* copper chromium disulfide in R3m, rhombohedral, neutral Cu-on-Cr antisite, 28-atom cell, from the pure elements: PET-OMat-S (machine-learned potential) E$_{f}$ 1.53 eV
* TiTa$_{2}$NbC$_{4}$ in P2/m, monoclinic, neutral missing Ti atom, 32-atom cell, from the pure elements: PET-OMAD-S (machine-learned potential) E$_{f}$ 5.80 eV
* InGa$_{5}$P$_{6}$ in P3m1, trigonal, neutral P-on-Ga antisite (site 4 of 5), 36-atom cell, from the pure elements: GGA-PBE E$_{f}$ 2.54 eV
* wurtzite magnesium monoxide, neutral O interstitial, 48-atom cell, O-rich: rSCAN (remark: doubtful: it includes the strain energy of another functional's geometry) E$_{f}$ 1.36 eV
* ZrPtSi2 in Pmn21, neutral Pt vacancy, 32-atom cell, from the pure elements: GGA-PBE (remark: doubtful: it includes the strain energy of another functional's geometry) E$_{f}$ 1.97 eV
* GaSc$_{3}$O$_{6}$ in R$\bar{3}$, rhombohedral, neutral missing Sc atom (site 1 of 2), 40-atom cell, from the pure elements: GGA-PBE E$_{f}$ 13.55 eV
* GaAlN2 in R-3m, neutral N interstitial, 32-atom cell, from the pure elements: r²SCAN (remark: doubtful: it includes the strain energy of another functional's geometry) E$_{f}$ 4.42 eV
* GeSi2N4 in Cc, neutral Ge vacancy, 28-atom cell, from the pure elements: SevenNet-l3i5 (machine-learned potential) E$_{f}$ 7.81 eV
* Ga$_{2}$AlP$_{3}$ in P3m1, trigonal, neutral P-on-Al antisite (site 2 of 2), 36-atom cell, from the pure elements: MACE-MPA-0 (machine-learned potential) E$_{f}$ 2.52 eV
* ThAu$_{2}$ in P6/mmm, hexagonal, neutral Au-on-Th antisite, 36-atom cell, Th-rich: GGA-PBEsol (remark: doubtful) E$_{f}$ 4.02 eV
* WMoSe$_{4}$ in P$\bar{6}$m2, hexagonal, neutral Mo-on-W antisite, 24-atom cell, from the pure elements: MS2 (remark: doubtful: it includes the strain energy of another functional's geometry) E$_{f}$ -0.42 eV
* SnGeSi$_{14}$ in P$\bar{4}$2m, tetragonal, neutral missing Si atom (site 5 of 5), 32-atom cell, from the pure elements: GGA-PBEsol E$_{f}$ 3.52 eV
* Ti$_{3}$Pt$_{2}$Pd$_{3}$Si$_{8}$ in Pm, monoclinic, neutral missing Pt atom (11-fold site), 32-atom cell, from the pure elements: r²SCAN (remark: doubtful: it includes the strain energy of another functional's geometry) E$_{f}$ 2.26 eV
* InAl$_{2}$P$_{2}$As in P3m1, trigonal, neutral In-on-As antisite, 54-atom cell, from the pure elements: PET-OMat-S+D3(BJ) (machine-learned potential) E$_{f}$ 3.18 eV
* beta-trisilicon tetranitride, neutral missing Si atom, 28-atom cell, N-rich: GGA-PBEsol E$_{f}$ 8.96 eV
* gallium germanium telluride, neutral missing Ga atom in a sheet, 24-atom cell, from the pure elements: GGA-PBEsol E$_{f}$ 1.79 eV
* cubic trihafnium tetranitride in I$\bar{4}$3d, cubic, neutral N interstitial, 28-atom cell, N-rich: r²SCAN (remark: doubtful) E$_{f}$ 4.25 eV
* ZnSiAsSb in R3m, neutral Zn interstitial, 28-atom cell, from the pure elements: GGA-PBEsol E$_{f}$ 1.30 eV
* Sn$_{2}$Si$_{3}$C$_{4}$Ge in Cm, monoclinic, neutral C-on-Si antisite (next to 4 C), 30-atom cell, from the pure elements: WC (remark: doubtful: it includes the strain energy of another functional's geometry) E$_{f}$ 4.87 eV
* BaFe$_{2}$Al$_{9}$ in P6/mmm, hexagonal, neutral missing Fe atom, 24-atom cell, from the pure elements: revTPSS (remark: doubtful: it includes the strain energy of another functional's geometry) E$_{f}$ 1.34 eV
* In6P4SbAs in C222, neutral In vacancy (next to 4 P), 24-atom cell, from the pure elements: LAK (remark: doubtful: it includes the strain energy of another functional's geometry) E$_{f}$ 4.61 eV
* In$_{4}$GaP$_{3}$As$_{2}$ in Cm, monoclinic, neutral P interstitial, 30-atom cell, from the pure elements: PET-OMat-S (machine-learned potential) E$_{f}$ 1.91 eV
* WMoTe$_{4}$ in P$\bar{6}$m2, hexagonal, neutral missing Te atom (next to 3 Mo), 24-atom cell, from the pure elements: PET-MAD-S 1.6 (machine-learned potential) (remark: doubtful: it includes the strain energy of another functional's geometry) E$_{f}$ 2.59 eV
* HfZrN$_{2}$ in P$\bar{6}$m2, hexagonal, neutral missing Hf atom, 36-atom cell, from the pure elements: GGA-PBEsol E$_{f}$ 4.39 eV